{"compound": "Zn4SSeTe2", "space_group": "P-42m", "method": "Stillinger-Weber (force field)", "elastic stiffness coefficient c44 [GPa]": 37.43, "VRH Poisson's ratio": 0.324, "isotropic aggregate VP [km/s]": 4.907, "S-wave velocity of the polycrystalline material [km/s]": 2.506, "ΘD (elastic) [K]": 286.2}
{"compound": "Sr2RuBO6", "space_group": "Fm-3m", "method": "r²SCAN", "remark": "not the ground state", "wavenumber of the lowest-lying optical phonon at the Brillouin zone centre (negative if imaginary) [cm-1]": -650.5}
{"compound": "Al2Mo", "space_group": "Pmmn", "method": "PBEsol", "atomic volume [Å^3/atom]": 15}
{"compound": "In2GaNaCl6", "space_group": "R-3", "method": "r²SCAN", "remark": "without LO-TO splitting", "highest phonon wavenumber at q = 0 (without LO–TO splitting) [cm-1]": 296}
{"compound": "La2MgZnN", "space_group": "P4/mmm", "system": "at 4.5 GPa", "method": "r²SCAN", "remark": "without LO-TO splitting", "highest phonon wavenumber at q = 0 (without LO–TO splitting) [cm-1]": 585}
{"compound": "AgBaSeF", "space_group": "P4/nmm", "system": "+3% uniaxial strain along [100], other dimensions held", "method": "PET-OMAD-S+D3(BJ) (machine-learned potential)", "wavenumber of the lowest-lying optical phonon at the Brillouin zone centre (negative if imaginary) [cm-1]": 52.91}
{"compound": "Al3Ni5", "space_group": "Cmmm", "system": "+1% biaxial strain in the (100) plane", "method": "PBEsol", "wavenumber of the lowest-lying optical phonon at the Brillouin zone centre (negative if imaginary) [cm-1]": 118.9}
{"compound": "Ca2AlTaO6", "space_group": "Fm-3m", "system": "on the lattice of Sr2AlTaO6", "method": "revTPSS", "calculated Eg^dir [eV]": 3.582}
{"compound": "In2Al4AsPSb4", "space_group": "Cm", "method": "HISS+SOC", "me* [m_e]": 0.16}
{"compound": "Ba2AuSb", "space_group": "Fm-3m", "method": "rSCAN", "calculated Eg^dir [eV]": 1.170}
{"compound": "NbVAl", "space_group": "Imma", "method": "PBEsol+DMFT", "long-time d-shell moment in the paramagnet (maximum over sites) [Bohr magnetons]": 0.276, "largest instantaneous d-shell moment m_inst [Bohr magnetons]": 1.913, "quasiparticle mass enhancement": 1.228}
{"compound": "BiIn2", "space_group": "P63/mmc", "method": "PBEsol", "electronic DOS in a window of about ±0.2 eV centered on the Fermi energy [states/eV per atom]": 0.396}
{"compound": "spinel MgV2O4", "space_group": "Fd-3m", "system": "+2% biaxial strain in the (001) plane", "method": "r²SCAN", "remark": "not the ground state; doubtful: the result may have an error that comes from the set-up or the analysis", "wavenumber of the lowest-lying optical phonon at the Brillouin zone centre (negative if imaginary) [cm-1]": -1428}
{"compound": "Al2BP2As", "space_group": "I-4m2", "method": "PBEsol", "atomic volume [Å^3/atom]": 18}
{"compound": "Zn2STe", "space_group": "P3m1", "method": "SCAN", "me* [m_e]": 0.17}
{"compound": "Sc2Pt2Ni2ZnIn", "space_group": "P-4m2", "method": "HISS", "calculated E_gap [eV]": 0.0}
{"compound": "HfTi3C4", "space_group": "Cmmm", "method": "PBEsol", "ΘD (elastic) [K]": 757.0}
{"compound": "AlHg2KS4", "space_group": "I222", "system": "at 1 GPa", "method": "r²SCAN", "cell parameter a [Å]": 6.449, "lattice parameter b [Å]": 7.482, "c-axis length [Å]": 8.313, "D_calc [g cm⁻³]": 4.931, "average nearest-neighbor distance [Å]": 2.423, "shortest center-to-vertex distance in the Al coordination polyhedron [Å]": 2.262}
{"compound": "TiZrBe4", "space_group": "Immm", "system": "+1% biaxial strain in the (001) plane", "method": "r²SCAN", "remark": "without LO-TO splitting", "highest phonon wavenumber at q = 0 (without LO–TO splitting) [cm-1]": 638}
{"compound": "orthorhombic tridymite (SiO2)", "space_group": "C2221", "experimental value": "SiO2 (quartz, P3121): band gap 9.0 eV (approximate)", "method": "WC", "calculated E_gap [eV]": 5.7}
{"compound": "ScGe2NbO6", "space_group": "Amm2", "method": "PBEsol", "me* [m_e]": 0.98}
{"compound": "CsCl-type LiPd", "space_group": "Pm-3m", "system": "+3% biaxial strain in the (111) plane", "method": "r²SCAN", "wavenumber of the lowest-lying optical phonon at the Brillouin zone centre (negative if imaginary) [cm-1]": 334.6}
{"compound": "AlGaSc2N4", "space_group": "I-4", "system": "+2.4% biaxial strain in the (001) plane", "method": "MACE-MPA-0 (machine-learned potential)", "strain-induced change in total energy [meV per atom]": 4.713, "avg. in-plane stress (+ = tension) [GPa]": 2.154}
{"compound": "ZnNaCl3", "space_group": "R-3", "method": "PBEsol+U+SOC", "remark": "doubtful", "hole effective mass mh* harmonically averaged over directions [m_e]": 1.733}
{"compound": "Zr2HfGeO8", "space_group": "Cmm2", "method": "GAM", "calculated Eg^dir [eV]": 2.520}
{"compound": "ZnRu3", "space_group": "P4/mmm", "system": "on the lattice of Co3Zn", "method": "r²SCAN", "average nearest-neighbor distance [Å]": 2.511, "mean distance between the ruthenium site and the 12 closest atoms [Å]": 2.533}
{"compound": "Ga3AlP3As", "space_group": "Amm2", "method": "r2SCAN+SOC", "ΔHf [eV per atom]": -0.5}
{"compound": "ZnCd2", "space_group": "C2/m", "method": "PBEsol", "wavenumber of the lowest-lying optical phonon at the Brillouin zone centre (negative if imaginary) [cm-1]": 39.69}
{"compound": "CdZnMg4S6", "space_group": "C2/m", "system": "at 20 GPa", "method": "LDA", "atomic volume [Å^3/atom]": 15}
{"compound": "PbSi2CGe2", "space_group": "P3m1", "system": "+2% biaxial strain in the (11-20) plane", "method": "WC", "atomic volume [Å^3/atom]": 21}
{"compound": "GaBNSb", "space_group": "P3m1", "system": "+3.6% biaxial strain in the (0001) plane", "method": "PBEsol", "bulk resistivity at room temperature [μΩ·cm]": 59}
{"compound": "LaCoP", "space_group": "I41md", "method": "r2SCAN+rVV10", "remark": "doubtful: a missing or small moment may come from starting with too little spin, or none", "ΔHf [eV per atom]": -1.0}